At the PET-MAD-S 1.6+D3(BJ) (machine-learned potential) level, ordered Al0.5Ga0.5SF [Pm] shows an enthalpy of mixing ΔH_mix from the P3m1 end members GaSF and AlSF of -1.540 meV/atom.